Simulation summary

gaseous GaCl(NMe3)⁻, doublet, anion of: chloro(trimethylamine)gallium
functional: ωB97X-D3(BJ)
remark: more diffuse functions might bind the anion more; the ion is at best metastable
ZPE correction: 3.347 eV

Ce-alloyed polar Pca2₁ ZrO₂ with Ce on 3.12% of cation sites, stress-free, one Zr₃₁CeO₆₄ SQS, homogeneous ferroelectric reversal, oxygen shifting across the cation planes via the Pbcm phase
functional: r2SCAN+rVV10
remark: this method missed its lab check; real films switch at far lower fields
forward intrinsic coercive field (maximum-slope estimate from the switching path): 13.4 MV/cm
ideal coercive field from the steepest point of the switching energy profile, backward: 13.4 MV/cm

RhAl (rhodium aluminide) [Pm3̄m, No. 221], F in an interstitial position
functional: DFT (r2SCAN)
remark: not checked against measurements
relative formation energy of F (most stable site = 0) under extreme Rh-rich conditions, at which a native defect forms at no energy cost: 1.32 eV
relative formation energy of F (most stable site = 0) under extreme Al-rich conditions, at which a native defect forms at no energy cost: 2.60 eV
formation energy relative to the most stable F site, at the midpoint of the chemical potential range: 1.78 eV

the gas-phase dissociative ionization e⁻ + PtI → Pt + I⁺ + 2 e⁻
functional: ωB97M-V//ωB97X-D3(BJ)
remark: not checked against measurements; includes a large, rough spin-orbit shift; a ground state's spin is unsure
thermodynamic threshold (T = 0 K): 12.83 eV

LiCaSi2 [Pnma], r2SCAN structure, axes b < a < c
functional: DFT (PBEsol)
mean Fermi velocity v_F: 4.41 ×10⁵ m/s

an O vacancy with 2 N in place of 2 O beside it near the interface of amorphous SiO2 on amorphous InGaZnO4 (model 2), 3.2 Å into the amorphous InGaZnO4 from interface 1
functional: DFT (r2SCAN)
remark: one site in one model; one charge is only metastable; the glass itself may hold the carrier; the defect moves or rebonds away from this site; includes a wider rearrangement of the stack; the same calculation in HSE06 missed its lab check
(+3/+2) charge transition level above the VBM of amorphous InGaZnO₄: 1.59 eV
(+2/+1) charge transition level above the VBM of amorphous InGaZnO₄: 1.61 eV

bare Ru(0001) surface, ordered monolayer of the alcohol C12H26O (R-OH → RO* + ½ H2, R = dodecyl), packing density 5.29 molecules/nm², 1 per supercell
functional: BEEF-vdW on rev-vdW-DF2 geometries
remark: not checked against measurements
monolayer formation energy per molecule from the uncoated substrate and the vapor (negative values favorable): -1.28 eV
substrate workfunction (WF) before SAM deposition: 5.23 eV

c-silicon, H in an interstitial position neighboring O in an interstitial position, charge 0, spin 1/2, about Cs symmetry, nucleus: Si with 4 Si at 2.34 to 2.36 Å, 5.67 Å from the atom with the most spin
functional: PBEsol on HSE06 geometries
remark: this charge is never the stable one; probably depends on the cell's size
local spin population from Voronoi analysis: 0.005 electrons

MoAl₅ [R3̄c, No. 167], 0.2 atomic percent excess aluminum
functional: PBEsol + transition-state theory with r2SCAN vibrations
remark: the same calculation in r2SCAN missed its lab check on diffusion in compounds; a lower path may exist
local Arrhenius slope −k_B ∂ln D/∂(1/T) at 300 °C for net-transport, non-tracer D of Al along c: 1.69 eV
log10 D_Al (cm²/s) at 100 °C, ∥ c, net transport, not tracer: -24.1
log10 D_Al (cm²/s) at 300 °C, ∥ c, net transport, not tracer: -16.2
log10 D_Al (cm²/s) at 400 °C, ∥ c, net transport, not tracer: -13.9

In-Ga-Zn oxide (amorphous, 4:1:1 metal atomic ratio), In atom (bonded to 6 O at 2.05 to 2.35 Å), sample 2, generated by quenching, no defect introduced
functional: DFT (r2SCAN)
remark: such values missed their lab check, which had only other elements; a learned potential made the glass; the sign means little, as η is near 1
¹¹⁵In NMR quadrupolar coupling parameter C_Q: -224 MHz
EFG tensor asymmetry: 0.94

amorphous InGaZnO with metal composition In:Ga:Zn = 2:1:3 in atomic ratio
functional: DD-PBE0
remark: a learned potential made the glass; larger cells give narrower gaps
theoretical gap with band-tail states included: 2.98 eV

clean CoSi₂(111) surface terminated by a Si-Co-Si trilayer, etch step HCl(g) → Cl (on 1 Si) + H (on 1 Co and 1 Si) (HCl breaking its H-Cl bond), periodic surface cell, 1.10 nm² in area
functional: RPBE//r2SCAN+rVV10
remark: not checked against measurements
reaction barrier with respect to the adsorbed reactant: 0.44 eV
transition state energy with respect to the separated reactants: 0.44 eV
transition-state energy relative to the final state, E_TS − E_FS: 1.35 eV

bare Mo(110) as against amorphous InGaZnO₄ with 6.9 × 10¹⁴ OH/cm², initial uptake of MoO2Cl2 after the inhibitor (dimethylamino)trimethylsilane (100 Pa; a layer with a one-molecule gap in each cell wherever it stays), P_prec = 10 Pa
functional: transition-state theory on optB88-vdW//r2SCAN+rVV10 (no better than guessing on published processes)
remark: r2SCAN+rVV10 missed its lab check on sticking probabilities; first steps on ideal surfaces, not a film's selectivity; one patch of a glass that a learned potential made; the limits are for a further step that takes 1 s or no time; the slab has a lower form; this approach missed its lab check on selectivity; uptake on InGaZnO4 is rough; uptake on Mo(110) may be too high
lower estimate of log10 of the relative uptake rate, Mo(110) vs. InGaZnO₄, at T = 250 °C: 0.0
lower estimate of log10 of the relative uptake rate, Mo(110) vs. InGaZnO₄, at T = 400 °C: 0.0
upper estimate of log10 of the uptake rate on Mo(110) relative to InGaZnO₄ at 250 °C: 1.7
upper estimate of log10 of the uptake rate on Mo(110) relative to InGaZnO₄ at 400 °C: 5.1

P_Al substitutional defect at the coincidence interface between RhAl(110) and O-terminated SiO₂(0001) (α-quartz), substitutional solute on the Al sublattice at 0.8 Å from the interfacial plane, 1.25 nm² per solute, 10:6 supercell matching, rotation 0°, in-plane strain in SiO₂ of 0.9% and -1.1%
functional: DFT (r2SCAN)
remark: not checked against measurements; an idealized interface, with no sites tried inside the SiO2; the partner has distorted
ΔE_seg from a substitutional site in bulk RhAl (negative = attractive): -1.80 eV

8-cation-layer free-standing (100) slab of NaCl-type MgO (Fm-3m), (2×2) surface cell of 35 Å², 4 HF adsorbed per side
functional: r2SCAN+rVV10
remark: not checked against measurements; it may have no barrier to the lower form; sensitive to the arrangement of H; only metastable
mean M–(μ_2-F) bond distance on the face with the lower vacuum energy level: 1.97 angstrom
Bader charge averaged over F sites bound to 2 cations on the face of lower vacuum level: -0.86 e
mean M–(μ_4-F) bond distance on the face with the lower vacuum energy level: 2.10 angstrom
Bader charge averaged over F sites bound to 4 cations on the face of lower vacuum level: -0.90 e
mean M–(μ_5-F) bond distance on the face with the lower vacuum energy level: 2.14 angstrom
Bader charge averaged over F sites bound to 5 cations on the face of lower vacuum level: -0.91 e

[12̄10](101̄1) STGB of hcp Os
functional: DFT (PBEsol)
remark: the same calculation in r2SCAN missed its lab check
σ_GB (grain boundary energy): 0.789 J/m²

amorphous InGaZnO4, Ga atom (bonded to 5 O; 2.99 Å from the defect) at an O vacancy holding two H (charge 0; as two H on metals; the missing O was bonded to 2 In, 1 Ga and 1 Zn; nearest metals Ga at 2.1 Å, In at 2.2 Å, Zn at 2.3 Å, In at 2.5 Å and Zn at 3.2 Å)
functional: DFT (r2SCAN)
remark: not checked against measurements; a learned potential made the glass; with the core hole its sign may differ
Ga 1s XPS binding energy shift (initial-state approximation) referenced to the mean of all Ga sites in the defect-free film: 0.03 eV
initial-state contribution to the Ga 1s binding energy shift, referenced to the same atom with no defect present: 0.01 eV

Al–I bond-breaking step Al[MeC(NMe)2]I2* → Al[MeC(NMe)2]I* + I* on NiAl(110) (mixed Al/Ni termination), Me-amd: N,N'-dimethylacetamidinate
functional: harmonic transition-state theory on r2SCAN+rVV10//rev-vdW-DF2
remark: the same calculation in rev-vdW-DF2 missed its lab check on barriers; an earlier saddle may be higher
common logarithm of the rate constant of the back reaction in s⁻¹ per site, at 300 °C and unit coverages: 7.3
log10 of the fraction of gas-phase collisions with the surface that lead to reaction at 300 °C: 0.0

dipolar dissociation (DD) channel e + MoO₂HCl → O⁻ + [Mo(O)HCl]⁺ + e (gas phase, rearranged cation)
functional: r2SCAN-D4//ωB97X-D3(BJ)
remark: not checked against measurements
thermodynamic threshold (T = 0 K): 13.60 eV

In-Ga-Zn oxide (amorphous, 4:2:3 metal atomic ratio), O atom (bonded to 3 In; to 4 In without the defect; 2.59 Å from the defect) at interstitial H (charge -1; as a hydroxyl; nearest metals Zn at 2.4 Å, In at 2.6 Å, In at 2.6 Å, In at 3.0 Å and In at 3.0 Å)
functional: HSE06 on r2SCAN geometries
remark: such values missed their lab check; a learned potential made the glass; it may ionize in a larger cell; metals trap two of the electrons, and in HSE06 such forms are almost never as stable as charge +1; includes a lasting rearrangement of the glass
¹⁷O quadrupolar coupling constant C_Q: 4.91 MHz

rutile TiO2 with 1 Ce for Ti in 8 formula units, stress-free, space group Cm, the ideal rutile cell's axes a ≤ b
functional: DFT (PBEsol)
remark: the same calculation in r2SCAN+rVV10 missed its lab check; functionals disagree on how polar it is; the cell is polar, so this may be a frozen ferroelectric's response; undoped rutile TiO2 comes out much too soft
soft phonon frequency for polarization along a: 190 cm^-1
soft TO mode frequency for E ∥ b: 190 cm^-1
wavenumber of the soft transverse optical phonon polarised along c: 82 cm^-1
a-axis soft-mode contribution normalized to the a-axis ionic dielectric constant: 0.36
fraction of the b-axis ionic permittivity due to the soft mode: 0.36
Δε_soft/ε_ion along c: 0.12

Si–N bond cleavage by aqueous OH⁻ in the silicon nitride cluster model Si(NH₂)₃-NHSiH₃, 3 additional explicit water molecules, 1 M etchant, associative pathway, not the lowest path found
functional: r2SCAN-D4/SMD//B3LYP-D4
remark: this method missed its lab check; ωB97M-V's Si-N barriers are far below those from measured etch rates
effective activation Gibbs energy at 25 °C (maximum rise above the lowest preceding minimum, reactants included): 60.3 kJ/mol

S-doped InP (F-43m, 6.25% of P sites substituted, 1.2×10²¹ cm⁻³), periodic doping with neutral atoms, cell held at the pristine r2SCAN+rVV10 size and shape
functional: DFT (r2SCAN)
remark: not checked against measurements; rough, as the carriers share unlike valleys
average relative lattice constant change expected on relaxing the supercell: 0.346 %
fractional lattice constant change divided by dopant number density: 2.82 Å³
theoretical ΔE_g from dopant-induced strain only: -0.061 eV

amorphous In-Ga-Zn oxide (In:Ga:Zn = 1:2:1), In atom (neighbours O at 2.13, 2.13, 2.21, 2.21, 2.27 and 2.32 Å; nearest metal Ga at 3.04 Å; 3.41 Å from the defect) at an O vacancy (charge +1; the missing O was bonded to 1 In, 1 Ga and 1 Zn; nearest metals Ga at 1.9 Å, Zn at 2.0 Å, In at 2.6 Å, In at 3.1 Å and Ga at 3.4 Å)
functional: LAK on r2SCAN geometries
remark: a learned potential made the glass; this form is never the stable one in HSE06
spin-up minus spin-down s-electron count in the atomic PAW sphere: 0.002 electrons
p-projected spin density integrated over the atomic PAW sphere: -0.001 electrons
atomic d spin population ρ_d within the PAW radius: 0.000 electrons

a-SiO₂ (4.1 OH/nm²), reaction O-[C3H9Si]* + Mo(NMe2)4 → O-Mo(NMe2)3* + [C3H9Si]NMe2 (Mo(NMe2)4 = tetrakis(dimethylamido)molybdenum) at a full inhibitor layer of (dimethylamino)trimethylsilane (bound by SiMe3(NMe2) + H* → SiC3H9* + C2H7N; 2.8 per nm²), cell footprint 1.45 nm², gas pressure set to 10 Pa
functional: transition-state theory on r2SCAN+rVV10
remark: not checked against measurements; one patch of a glass that a learned potential made; the slab has a lower form; with estimated vibrations
log10(ν / s⁻¹) of the reaction out of the adsorbed state at 250 °C: 9.9
log10 of the first-order rate constant for reaction of the adsorbed species, in s⁻¹, at 250 °C: -16.9

gas-phase reaction Zr(NHiPr)(NMe2)3 → Zr(NH2)(NMe2)3 + propene
functional: r2SCAN-D4//PBE0-D3(BJ)
remark: not checked against measurements
single-step enthalpy barrier at 298 K: 266.5 kJ/mol

a-GaZnO (Ga:Zn = 1:5), Zn atom (neighbours O at 1.93, 1.99 and 2.01 Å; nearest metal Zn at 2.81 Å; 2.44 Å from the defect) at an O vacancy holding one H (charge 0; as H on metal; the missing O was bonded to 5 Zn; nearest metals Zn at 2.0 Å, Zn at 2.2 Å, Zn at 2.2 Å, Zn at 2.4 Å and Zn at 2.4 Å)
functional: DFT (r2SCAN)
remark: not checked against measurements; a learned potential made the glass; it may ionize in a larger cell; the isotropic part lacks core polarization; this form is never the stable one in HSE06
⁶⁷Zn isotropic hf coupling: 226 MHz
smallest-magnitude principal value of the ⁶⁷Zn hyperfine tensor: 216 MHz
⁶⁷Zn hyperfine tensor eigenvalue of second-largest magnitude: 218 MHz
principal value of A(⁶⁷Zn) with the largest magnitude: 243 MHz

clean Ir(111) surface, surface Ir atom (bonded to 9 Ir, and to C and Ru of the adsorbate; level with the adsorbate-free surface's top heavy atom) beside reacted Ru(EtCp)2 (split into C14H17Ru (on Ir) and H (on Ir)), 0.98 nm⁻² coverage
functional: r2SCAN+rVV10
remark: other products may be lower
min. Ir-Ir bond distance: 2.67 angstrom
largest bonded Ir–Ir distance: 2.85 angstrom
bond length between surface Ir and adsorbate C: 2.19 angstrom
bond length between surface Ir and adsorbate Ru: 2.58 angstrom

the gas-phase reaction HN(CH3)2 + cyclo[CH2SiH2CH2SiH2] → CH3N(CH3)SiH2CH2SiH2CH3, second reactant: a molecular model of a carbosilane ring of two Si; surface modeled: a low-k organosilicate
functional: ωB97M-V//ωB97X-D3(BJ)
remark: not checked against measurements
ΔH‡(298 K) relative to separated reactants on the singlet surface: 94.9 kJ/mol

clean Cu(111) surface, reaction Hf(OtBu)4 → C16H35HfO4* + H* (by C-H scission; Hf(OtBu)4 = tetrakis(tert-butoxo)hafnium) at a full inhibitor layer of butanethiol (bound by BuSH → C4H9S* + ½ H2; 6.1 per nm²), cell footprint 1.48 nm², gas pressure set to 10 Pa
functional: transition-state theory on rev-vdW-DF2//r2SCAN+rVV10
remark: not checked against measurements; a surface atom is drawn up, over an unknown barrier; from a constrained structure, not a true saddle; the final products' energy is unknown; with estimated vibrations
log10 of the site-normalised net rate (s⁻¹) at 150 °C, parallel reactions not considered: -48.6
log10 of the site-normalised net rate (s⁻¹) at 250 °C, parallel reactions not considered: -40.4
log10 of the site-normalised net rate (s⁻¹) at 350 °C, parallel reactions not considered: -34.7

bare TiN(100), tetrakis(dimethylamido)hafnium adsorbed on a full inhibitor layer of 3-hexyne (bound by hexyne → C6H9* + ½ H2; 2.8 per nm²), less one molecule per cell,, 1.78 nm² cell
functional: optB88-vdW//r2SCAN+rVV10
remark: not checked against measurements; its electronic state is in doubt
E_ads of the molecule (negative = bound): -1.24 eV

the reaction SiHF* → SiF* + H* on Si-terminated NbSi2(10-12)
functional: harmonic transition-state theory on RPBE//rev-vdW-DF2
remark: the surface itself rearranges
lg(k_fwd/s⁻¹) at 200 °C: 13.0
lg(k_fwd/s⁻¹) at 300 °C: 13.1
lg(k_fwd/s⁻¹) at 400 °C: 13.1